Calculated properties

crystal & symmetry & method & remark & magnetic moment per atom [μB/atom] \\
\hline
monoclinic Rb$_2$SiS$_3$ & C2/m & r2SCAN meta-GGA & - & 0.00 \\
wurtzite BeO & - & r2SCAN meta-GGA & - & 0.00 \\
orthorhombic Rb$_3$Ga$_2$As$_2$ & Immm & DFT-LDA & - & 0.00 \\
cubic Ba$_{12}$In$_3$O$_4$ & Im$\bar{3}$ & r2SCAN+rVV10 & - & 0.00 \\
tetragonal Ra$_4$OF$_6$ & P4$_2$/nmc & r2SCAN meta-GGA & - & 0.00 \\
orthorhombic Ta$_2$NiRh$_5$ & Pbam & r2SCAN meta-GGA & the magnetic order is undecided & 0.04 \\
SmP3O9 & C2221 & r2SCAN+rVV10 & 4f moments left out & 0.00 \\
orthorhombic RaTeO$_4$ & Pbcn & r2SCAN meta-GGA & - & 0.00 \\
Ba4P & R-3m & r2SCAN meta-GGA & - & 0.21 \\
triclinic Bi(N$_3$)$_3$ & P$\bar{1}$ & r2SCAN meta-GGA & - & 0.00 \\
tetragonal ZnNi$_2$O$_4$ & I4$_1$/amd & r2SCAN meta-GGA & the magnetic order is undecided & 0.29 \\
orthorhombic Sn$_3$SbTe$_2$ & Pnma & r2SCAN meta-GGA & - & 0.00 \\
C11b WSi$_2$ & - & revTPSS & - & 0.00 \\
MgHgTe2 & R3m & r2SCAN meta-GGA & - & 0.00 \\
SrZnBi2 & I4/mmm & r2SCAN meta-GGA & - & 0.00 \\
tetragonal In$_{11}$Se$_{16}$ & P$\bar{4}$m2 & r2SCAN meta-GGA & - & 0.00 \\
Cu2Ga2TeSe3 & C2 & HSE06 hybrid DFT & - & 0.00 \\
RbHg2In4 & I4/mmm & r2SCAN+rVV10 & - & 0.00 \\
monoclinic HfSe$_3$ & P2$_1$/m & r2SCAN meta-GGA & - & 0.00 \\
monoclinic AgCd$_2$AlSe$_2$S$_2$ & Cm & r2SCAN+rVV10 & - & 0.00 \\
orthorhombic MnIn$_6$Bi$_2$ & Amm2 & r2SCAN+rVV10 & - & 0.00 \\
tetragonal Sc$_2$S & P4/nmm & r2SCAN meta-GGA & the magnetic order is undecided & 0.00 \\
triclinic Pb$_2$Mn$_2$CrO$_9$ & P$\bar{1}$ & r2SCAN+U & the magnetic order is undecided & 0.43 \\
cubic RaZrO$_3$ & Pm$\bar{3}$m & r2SCAN meta-GGA & - & 0.00 \\